Computed values

the gas-phase dissociation Hthd⁻ → (CH3)3CCCHC(O)C(CH3)3⁻ + OH, parent molecule: 2,2,6,6-tetramethyl-3,5-heptanedione (enol)
functional: ωB97M-V//ωB97X-D3(BJ)
remark: not checked against measurements; more diffuse functions might bind the anion more; the ion is at best metastable; a dipole-bound anion wouldn't show in this basis
dissociation energy D_0: 3.63 eV

O$_2$CH⁺(g) dissociating from its rearranged geometry to HCO(g) and O⁺(g), parent molecule: the neutral radical of the formato ligand
functional: ωB97M-V//ωB97X-D3(BJ)
remark: not checked against measurements; unsure, as CCSD(T) disagrees
dissociation energy D_0: 10.61 eV

formation of the O⁺ fragment ion from gaseous AsO(OH)⁺ by neutral loss of As(OH)
functional: ωB97M-V//ωB97X-D3(BJ)
remark: not checked against measurements
dissociation energy D_0: 8.87 eV

breakup of the free negative ion TiCl$_2$(OH)⁻ into TiCl(OH) and Cl⁻ fragments
functional: ωB97M-V//ωB97X-D3(BJ)
remark: not checked against measurements; a structure keeps a stray imaginary mode
dissociation energy D_0: 2.51 eV

gas-phase dissociation MoCl(OEt)⁺ → MoCl⁺ + OEt
functional: ωB97M-V//ωB97X-D3(BJ)
remark: not checked against measurements; a structure keeps a stray imaginary mode
dissociation energy D_0: 4.16 eV

dissociation of rearranged MnOCl⁺ into MnO⁺ and Cl in the gas phase
functional: ωB97M-V//ωB97X-D3(BJ)
remark: not checked against measurements; a ground state's spin is unsure; spin-contaminated
dissociation energy D_0: 2.47 eV

formation of the Cl⁺ fragment ion from gaseous CoCl$_2$(NH$_2$)⁺ by neutral loss of CoCl(NH$_2$)
functional: ωB97M-V//ωB97X-D3(BJ)
remark: not checked against measurements
dissociation energy D_0: 5.31 eV

gas-phase dissociation SiCl2(NEtMe)⁺ → SiCl2 + NEtMe⁺ (rearranged)
functional: ωB97M-V//ωB97X-D3(BJ)
remark: not checked against measurements
dissociation energy D_0: 0.79 eV

gas-phase dissociation CF2=CFCH=CH2⁺ → CH2CHCCF2 + F⁺, parent molecule: 1,1,2-trifluoro-1,3-butadiene
functional: ωB97M-V//ωB97X-D3(BJ)
remark: not checked against measurements
dissociation energy D_0: 13.52 eV

GeH(CF$_3$)⁻(g) → Ge(CF$_3$)⁻(g) + H(g)
functional: ωB97M-V//ωB97X-D3(BJ)
remark: not checked against measurements
dissociation energy D_0: 2.90 eV

gas-phase dissociation Zr(SiCl3)Cl3⁻ → Zr(SiCl3)Cl2⁻ (rearranged) + Cl
functional: ωB97M-V//ωB97X-D3(BJ)
remark: not checked against measurements
dissociation energy D_0: 3.32 eV

anion fragmentation (TiCl$_2$(NH$_2$)$_2$⁻ → TiCl$_2$(NH$_2$) + NH$_2$⁻, gas phase)
functional: ωB97M-V//ωB97X-D3(BJ)
remark: not checked against measurements
dissociation energy D_0: 4.36 eV

gas-phase dissociation MoMe5⁺ (rearranged) → MoMe4 + CH3⁺
functional: ωB97M-V//ωB97X-D3(BJ)
remark: not checked against measurements
dissociation energy D_0: 4.52 eV

unimolecular decomposition of the free SnH2(OH)2 cation to H + SnH(OH)2⁺
functional: ωB97M-V//ωB97X-D3(BJ)
remark: not checked against measurements
dissociation energy D_0: 0.58 eV

fragmentation of gas-phase BH$_3$(PH$_3$)⁺ to PH$_3$⁺ and neutral BH$_3$
functional: ωB97M-V//ωB97X-D3(BJ)
remark: not checked against measurements
dissociation energy D_0: 1.25 eV

breakup of the free negative ion GeBrI⁻ into GeBr and I⁻ fragments
functional: ωB97M-V//ωB97X-D3(BJ)
remark: not checked against measurements
dissociation energy D_0: 1.46 eV

GeH(C$_2$H$_4$)⁺ + H dissociation pathway of isolated GeH$_2$(C$_2$H$_4$)⁺
functional: ωB97M-V//ωB97X-D3(BJ)
remark: not checked against measurements
dissociation energy D_0: 1.87 eV

gas-phase dissociation Htfac⁻ → CF3C(OH)CHCO⁻ (rearranged) + CH3, parent molecule: trifluoroacetylacetone (enol)
functional: ωB97M-V//ωB97X-D3(BJ)
remark: not checked against measurements
dissociation energy D_0: 1.11 eV

the gas-phase dissociation ZnClBr⁺ → ZnBr⁺ + Cl
functional: ωB97M-V//ωB97X-D3(BJ)
remark: not checked against measurements
dissociation energy D_0: 2.13 eV

gas-phase dissociation InMe(NMe2)2⁺ → In(NMe2)2⁺ + CH3
functional: ωB97M-V//ωB97X-D3(BJ)
remark: not checked against measurements; a ground state's spin is unsure
dissociation energy D_0: 2.14 eV

gas-phase dissociation ZnMe(OAc)⁺ → Zn(OAc) + CH3⁺
functional: ωB97M-V//ωB97X-D3(BJ)
remark: not checked against measurements
dissociation energy D_0: 3.30 eV

gas-phase dissociation SiH(NHtBu)2⁻ → SiH(NHtBu)⁻ + NHtBu
functional: ωB97M-V//ωB97X-D3(BJ)
remark: not checked against measurements
dissociation energy D_0: 3.55 eV

gas-phase unimolecular decomposition of the MnH(CO)3 cation to Mn(CO)3 + H⁺
functional: ωB97M-V//ωB97X-D3(BJ)
remark: not checked against measurements; a ground state's spin is unsure
dissociation energy D_0: 9.32 eV

the gas-phase dissociation Mo(NtBu)H⁻ → Mo(NtBu) + H⁻
functional: ωB97M-V//ωB97X-D3(BJ)
remark: not checked against measurements; a ground state's spin is unsure
dissociation energy D_0: 3.15 eV